With PBEsol on r²SCAN geometries, we obtain for an extra Be atom in amorphous W2N (relaxed from the largest voids, mean over sites) (remark: the same calculation in r2SCAN missed its lab check; a learned potential made the glass; the glass settled further at some sites; single hops understate the barrier to diffusion) a lowest hopping barrier (single jump) of 0.92 eV and a formation energy of the saddle-point configuration of the lowest-barrier hop, with μ_Be = E(bulk Be) of 0.35 eV. With r2SCAN, we obtain for interstitial Al in amorphous W64B20N16 (initially placed in the largest voids and relaxed, averaged over sites) (remark: this method missed its lab check; a learned potential made the glass; other atoms move most in some hops; single hops understate the barrier to diffusion) a lowest hopping barrier (single jump) of 1.42 eV and a formation energy of the saddle-point configuration of the lowest-barrier hop, with μ_Al = E(bulk Al) of 1.80 eV. Calculations on interstitial Ge in amorphous Ru50Ta50 (initially placed in the largest voids and relaxed, averaged over sites) with RPBE on r²SCAN geometries (remark: the same calculation in r2SCAN missed its lab check; a learned potential made the glass; single hops understate the barrier to diffusion) yield a lowest hopping barrier (single jump) of 1.20 eV. With PBEsol on r²SCAN geometries, we obtain for an extra Cu atom in amorphous TiSi (relaxed from the largest voids, mean over sites) (remark: the same calculation in r2SCAN missed its lab check; a learned potential made the glass; other atoms move most in some hops; single hops understate the barrier to diffusion) a lowest hopping barrier (single jump) of 1.43 eV and a formation energy of the saddle-point configuration of the lowest-barrier hop, with μ_Cu = E(bulk Cu) of 1.41 eV. With r2SCAN, we obtain for interstitial Pd in amorphous TiN (initially placed in the largest voids and relaxed, averaged over sites) (remark: this method missed its lab check; a learned potential made the glass; the glass settled further at some sites; single hops understate the barrier to diffusion) a lowest hopping barrier (single jump) of 2.14 eV and a formation energy of the saddle-point configuration of the lowest-barrier hop, with μ_Pd = E(bulk Pd) of 2.25 eV. With r2SCAN, we obtain for interstitial Na in amorphous TaC (initially placed in the largest voids and relaxed, averaged over sites) (remark: this method missed its lab check; a learned potential made the glass; the glass settled further at some sites; single hops understate the barrier to diffusion) a lowest hopping barrier (single jump) of 2.07 eV and a formation energy of the saddle-point configuration of the lowest-barrier hop, with μ_Na = E(bulk Na) of 2.70 eV. Calculations on interstitial P in amorphous Ti42C17N41 (initially placed in the largest voids and relaxed, averaged over sites) with PBEsol on r²SCAN geometries (remark: the same calculation in r2SCAN missed its lab check; a learned potential made the glass; some hops end in hardly any well; single hops understate the barrier to diffusion) yield a lowest hopping barrier (single jump) of 1.24 eV and a formation energy of the saddle-point configuration of the lowest-barrier hop, with μ_P = E(bulk P) of 1.30 eV. With RPBE on r²SCAN geometries, we obtain for interstitial Pd in amorphous Ta36Si14N50 (initially placed in the largest voids and relaxed, averaged over sites) (remark: the same calculation in r2SCAN missed its lab check; a learned potential made the glass; the glass settled further at some sites; single hops understate the barrier to diffusion) a lowest hopping barrier (single jump) of 1.14 eV and a formation energy of the saddle-point configuration of the lowest-barrier hop, with μ_Pd = E(bulk Pd) of 1.70 eV. With RPBE on r²SCAN geometries, we obtain for interstitial P in amorphous WN (initially placed in the largest voids and relaxed, averaged over sites) (remark: the same calculation in r2SCAN missed its lab check; a learned potential made the glass; the glass settled further at some sites; some hops don't start from their lowest state; other atoms move most in some hops; single hops understate the barrier to diffusion) a lowest hopping barrier (single jump) of 1.37 eV and a formation energy of the saddle-point configuration of the lowest-barrier hop, with μ_P = E(bulk P) of 2.21 eV. Calculations on interstitial Ta in amorphous Ta36Si14N50 (initially placed in the largest voids and relaxed, averaged over sites) with RPBE on r²SCAN geometries (remark: the same calculation in r2SCAN missed its lab check; a learned potential made the glass; the glass settled further at some sites; other atoms move most in some hops; single hops understate the barrier to diffusion) yield a lowest hopping barrier (single jump) of 1.99 eV and a formation energy of the saddle-point configuration of the lowest-barrier hop, with μ_Ta = E(bulk Ta) of 1.79 eV. Calculations on interstitial Rh in amorphous W4N (initially placed in the largest voids and relaxed, averaged over sites) with PBEsol on r²SCAN geometries (remark: the same calculation in r2SCAN missed its lab check; a learned potential made the glass; single hops understate the barrier to diffusion) yield a lowest hopping barrier (single jump) of 1.94 eV and a formation energy of the saddle-point configuration of the lowest-barrier hop, with μ_Rh = E(bulk Rh) of 2.26 eV. With RPBE on r²SCAN geometries, we obtain for interstitial Rh in amorphous Ta4N (initially placed in the largest voids and relaxed, averaged over sites) (remark: the same calculation in r2SCAN missed its lab check; a learned potential made the glass; single hops understate the barrier to diffusion) a lowest hopping barrier (single jump) of 2.14 eV and a formation energy of the saddle-point configuration of the lowest-barrier hop, with μ_Rh = E(bulk Rh) of 1.09 eV. Calculations on interstitial Al in amorphous Ni60Nb40 (initially placed in the largest voids and relaxed, averaged over sites) with RPBE on r²SCAN geometries (remark: the same calculation in r2SCAN missed its lab check; a learned potential made the glass; single hops understate the barrier to diffusion) yield a lowest hopping barrier (single jump) of 1.48 eV. Calculations on an extra Al atom in amorphous Pd80Si20 (relaxed from the largest voids, mean over sites) with r2SCAN (remark: this method missed its lab check; a learned potential made the glass; other atoms move most in some hops; single hops understate the barrier to diffusion) yield a lowest hopping barrier (single jump) of 0.60 eV. Calculations on interstitial Na in amorphous Ti42C17N41 (initially placed in the largest voids and relaxed, averaged over sites) with PBEsol on r²SCAN geometries (remark: the same calculation in r2SCAN missed its lab check; a learned potential made the glass; single hops understate the barrier to diffusion) yield a lowest hopping barrier (single jump) of 0.93 eV and a formation energy of the saddle-point configuration of the lowest-barrier hop, with μ_Na = E(bulk Na) of 0.68 eV. With r2SCAN, we obtain for interstitial Mo in amorphous Ti38B25N37 (initially placed in the largest voids and relaxed, averaged over sites) (remark: this method missed its lab check; a learned potential made the glass; the glass settled further at some sites; single hops understate the barrier to diffusion) a lowest hopping barrier (single jump) of 2.33 eV and a formation energy of the saddle-point configuration of the lowest-barrier hop, with μ_Mo = E(bulk Mo) of 2.71 eV. Calculations on interstitial Ru in amorphous WSi2 (initially placed in the largest voids and relaxed, averaged over sites) with PBEsol on r²SCAN geometries (remark: the same calculation in r2SCAN missed its lab check; a learned potential made the glass; single hops understate the barrier to diffusion) yield a lowest hopping barrier (single jump) of 1.24 eV and a formation energy of the saddle-point configuration of the lowest-barrier hop, with μ_Ru = E(bulk Ru) of -0.12 eV. With RPBE on r²SCAN geometries, we obtain for interstitial Mo in amorphous Ta4N5 (initially placed in the largest voids and relaxed, averaged over sites) (remark: the same calculation in r2SCAN missed its lab check; a learned potential made the glass; the glass settled further at some sites; single hops understate the barrier to diffusion) a lowest hopping barrier (single jump) of 1.35 eV and a formation energy of the saddle-point configuration of the lowest-barrier hop, with μ_Mo = E(bulk Mo) of 2.57 eV. Calculations on an extra Li atom in amorphous Ta2N (relaxed from the largest voids, mean over sites) with RPBE on r²SCAN geometries (remark: the same calculation in r2SCAN missed its lab check; a learned potential made the glass; the glass settled further at some sites; other atoms move most in some hops; single hops understate the barrier to diffusion) yield a lowest hopping barrier (single jump) of 1.28 eV and a formation energy of the saddle-point configuration of the lowest-barrier hop, with μ_Li = E(bulk Li) of 1.12 eV. Calculations on interstitial Ta in amorphous Ta75Si25 (initially placed in the largest voids and relaxed, averaged over sites) with r2SCAN (remark: this method missed its lab check; a learned potential made the glass; some hops don't start from their lowest state; other atoms move most in some hops; single hops understate the barrier to diffusion) yield a lowest hopping barrier (single jump) of 1.82 eV and a formation energy of the saddle-point configuration of the lowest-barrier hop, with μ_Ta = E(bulk Ta) of 3.33 eV. With PBEsol on r²SCAN geometries, we obtain for interstitial Bi in amorphous Pd78Cu6Si16 (initially placed in the largest voids and relaxed, averaged over sites) (remark: the same calculation in r2SCAN missed its lab check; a learned potential made the glass; single hops understate the barrier to diffusion) a lowest hopping barrier (single jump) of 1.16 eV. With PBEsol on r²SCAN geometries, we obtain for interstitial Na in amorphous Ta75Si25 (initially placed in the largest voids and relaxed, averaged over sites) (remark: the same calculation in r2SCAN missed its lab check; a learned potential made the glass; single hops understate the barrier to diffusion) a lowest hopping barrier (single jump) of 1.06 eV and a formation energy of the saddle-point configuration of the lowest-barrier hop, with μ_Na = E(bulk Na) of 5.21 eV. With r2SCAN, we obtain for interstitial Si in amorphous Cu50Ta50 (initially placed in the largest voids and relaxed, averaged over sites) (remark: this method missed its lab check; a learned potential made the glass; other atoms move most in some hops; single hops understate the barrier to diffusion) a lowest hopping barrier (single jump) of 0.81 eV. With PBEsol on r²SCAN geometries, we obtain for interstitial Au in amorphous Ti37Al27C36 (initially placed in the largest voids and relaxed, averaged over sites) (remark: the same calculation in r2SCAN missed its lab check; a learned potential made the glass; single hops understate the barrier to diffusion) a lowest hopping barrier (single jump) of 0.89 eV and a formation energy of the saddle-point configuration of the lowest-barrier hop, with μ_Au = E(bulk Au) of 0.31 eV. With r2SCAN, we obtain for interstitial Ir in amorphous Ti47N33O20 (initially placed in the largest voids and relaxed, averaged over sites) (remark: this method missed its lab check; a learned potential made the glass; other atoms move most in some hops; single hops understate the barrier to diffusion) a lowest hopping barrier (single jump) of 1.66 eV and a formation energy of the saddle-point configuration of the lowest-barrier hop, with μ_Ir = E(bulk Ir) of 2.85 eV. With RPBE on r²SCAN geometries, we obtain for interstitial Mo in amorphous TaN (initially placed in the largest voids and relaxed, averaged over sites) (remark: the same calculation in r2SCAN missed its lab check; a learned potential made the glass; the glass settled further at some sites; single hops understate the barrier to diffusion) a lowest hopping barrier (single jump) of 1.72 eV and a formation energy of the saddle-point configuration of the lowest-barrier hop, with μ_Mo = E(bulk Mo) of 2.71 eV. With PBEsol on r²SCAN geometries, we obtain for interstitial P in amorphous Ta2N (initially placed in the largest voids and relaxed, averaged over sites) (remark: the same calculation in r2SCAN missed its lab check; a learned potential made the glass; the glass settled further at some sites; other atoms move most in some hops; single hops understate the barrier to diffusion) a lowest hopping barrier (single jump) of 2.07 eV and a formation energy of the saddle-point configuration of the lowest-barrier hop, with μ_P = E(bulk P) of -0.08 eV. Calculations on interstitial Na in amorphous Ta50N32O18 (initially placed in the largest voids and relaxed, averaged over sites) with r2SCAN (remark: this method missed its lab check; a learned potential made the glass; the glass settled further at some sites; a lower path may be missing; single hops understate the barrier to diffusion) yield a lowest hopping barrier (single jump) of 2.97 eV and a formation energy of the saddle-point configuration of the lowest-barrier hop, with μ_Na = E(bulk Na) of 2.00 eV. With r2SCAN, we obtain for interstitial Rh in amorphous WN (initially placed in the largest voids and relaxed, averaged over sites) (remark: this method missed its lab check; a learned potential made the glass; the glass settled further at some sites; single hops understate the barrier to diffusion) a lowest hopping barrier (single jump) of 1.45 eV and a formation energy of the saddle-point configuration of the lowest-barrier hop, with μ_Rh = E(bulk Rh) of 2.02 eV. With PBEsol on r²SCAN geometries, we obtain for interstitial Ti in amorphous W2C (initially placed in the largest voids and relaxed, averaged over sites) (remark: the same calculation in r2SCAN missed its lab check; a learned potential made the glass; the glass settled further at some sites; other atoms move most in some hops; some hops end in hardly any well; single hops understate the barrier to diffusion) a lowest hopping barrier (single jump) of 3.23 eV and a formation energy of the saddle-point configuration of the lowest-barrier hop, with μ_Ti = E(bulk Ti) of 2.25 eV. Calculations on interstitial Rh in amorphous Cu50Ta50 (initially placed in the largest voids and relaxed, averaged over sites) with PBEsol on r²SCAN geometries (remark: the same calculation in r2SCAN missed its lab check; a learned potential made the glass; single hops understate the barrier to diffusion) yield a lowest hopping barrier (single jump) of 1.24 eV. Calculations on interstitial Al in amorphous W4N (initially placed in the largest voids and relaxed, averaged over sites) with r2SCAN (remark: this method missed its lab check; a learned potential made the glass; other atoms move most in some hops; single hops understate the barrier to diffusion) yield a lowest hopping barrier (single jump) of 1.28 eV and a formation energy of the saddle-point configuration of the lowest-barrier hop, with μ_Al = E(bulk Al) of 1.86 eV.